Computed values

famatinite Cu3SbS4 in I-42m, (112) surface by r²SCAN → surface energy 0.3 J/m²
H2N–Si(NH)–O–Si–H dimers at +1.5% strain by VASP (PBE, half hole) → N(1s) core-electron binding energy shift 0.41 eV, Si(2p) core-electron binding energy shift at the left atom 1.62 eV, right-atom Si 2p BE shift 1.22 eV
Ca2ZnSi2O7 in P-421m by r²SCAN → calculated density 3.42 g/cm³, energy relative to competing phases 8 meV/atom, cohesive energy 5.90 eV atom⁻¹; vs expt.: density = 3.357 g/cm³ (hardystonite, X-ray)
CaFe2O4-type Ga2CaO4 by r²SCAN → ΔHf -2.5 eV atom⁻¹